## RuAsO4 in I41md, no. 109, neutral As vacancy, 24-atom simulation cell
vdW-DF3-opt1 results
density of states N(E) averaged over approximately E_F ± 0.4 eV: 0.408 states/eV per atom

## ZnCu2GeTeSe3 in P1, no. 1
PET-MAD-S 1.6 (machine-learned potential) results
ΔE_f: -0.38 eV per atom

## Ti5Pt4Pd in P4/mmm
vdW-DF2 results
calculated band gap: 0.00 eV

## Rb5Cl4I in C2/m, no. 12
PET-OMat-S (machine-learned potential) results
minimum optical phonon frequency ω_min at the Γ point (imaginary modes negative): 36.05 cm⁻¹

## ZrBa2Li2S5 in C2/m, no. 12, (010) facet, 4.0-Å-thick slab
DFT (PBEsol) results
ionisation energy: 5.34 eV

## In5Ag in Cmmm, no. 65
MACE-MPA-0 (machine-learned potential) results
mean atomic volume: 25.3 Å³ per atom

## Ir2Hf2Ca in I4/mmm, no. 139, (100) facet, 8.8-Å-thick slab
DFT (PBEsol) results
density of states N(E) averaged over approximately E_F ± 0.2 eV: 0.827 states/eV per atom

## Y4RuNi3 in P4/mmm, (110) surface, 7.1 Å film
SOGGA results
remark: doubtful: it includes the strain energy of another functional's geometry
surface energy γ: 1.52 J/m^2

## IrNdP in I41md, no. 109, (110) facet, 4.3-Å-thick slab
r2SCAN meta-GGA results
magnetic moment per atom: 1.10 Bohr magnetons per atom

## akimotoite (MgSiO3) in R-3, H substituting for O, 1 in 42
HSE06 hybrid DFT results
substitutional energy: 7.55 eV

## GaZnCu2Y4 in R-3m, no. 166
r2SCAN+SOC results
density of states N(E) averaged over approximately E_F ± 0.4 eV: 0.705 states/eV per atom

## IrTi3O in I4/mcm, no. 140
r2SCAN meta-GGA results
density of states N(E) averaged over approximately E_F ± 0.4 eV: 0.711 states/eV per atom

## beta-W-type InNb3, Cu on the Nb site, 1 of 24 replaced
r2SCAN+rVV10 results
substitutional energy: 0.37 eV

## Al2Ni3Co3Nb4 in Pm, no. 6
DFT-LDA results
density of states N(E) averaged over approximately E_F ± 0.4 eV: 1.202 states/eV per atom

## PdAu in C2/m, neutral Au vacancy, 36-atom cell
r2SCAN+D3(BJ)-ATM results
density of states N(E) averaged over approximately E_F ± 0.4 eV: 0.932 states/eV per atom

## AgAu2PdCa4 in R-3m, no. 166, (11-20) facet, 5.0-Å-thick slab
DFT (PBEsol) results
density of states N(E) averaged over approximately E_F ± 0.2 eV: 0.512 states/eV per atom

## NbHf3N4 in R-3m, no. 166, (11-20) facet, 4.7-Å-thick slab
HISS results
density of states N(E) averaged over approximately E_F ± 0.2 eV: 0.595 states/eV per atom

## In7PAsSb5 in P1, neutral Sb vacancy (site 3 of 5), 28-atom cell, from the pure elements
mBEEF results
remark: doubtful: it includes the strain energy of another functional's geometry
formation energy E_f: 2.46 eV

## YClBr2 in C2/m, no. 12, freestanding sheet, layer count 1
HISS results
calculated direct gap E_g,dir: 6.113 eV

## Mg3Sc3Pd2Au in P-62m, (10-10) surface, 18.7 Å film
DFT-LDA results
remark: doubtful: it includes the strain energy of another functional's geometry
surface energy γ: 1.31 J/m^2

## Pd (palladium) in R-3m, no. 166, (0001) facet, 6.8-Å-thick slab
r2SCAN meta-GGA results
average nearest-neighbour interatomic distance: 2.749 angstrom
film thickness measured between the outermost atomic centers: 4.545 angstrom
shortest interatomic distance d_min: 2.749 angstrom

## V7Ru5 in Cmmm, (010) surface, 6.3 Å film
DFT-LDA results
density of states N(E) averaged over approximately E_F ± 0.2 eV: 1.052 states/eV per atom

## NbWIrO9 in P3, Cl substituting for O (next to 1 Ir and 1 W), 1 in 27
HSEsol results
remark: doubtful: the cell isn't fully relaxed
density of states N(E) averaged over approximately E_F ± 0.4 eV: 0.143 states/eV per atom

## TiZrHfCo6Si6 in Fmm2, no. 42
DFT (PBEsol) results
mean atomic volume: 12.9 Å³ per atom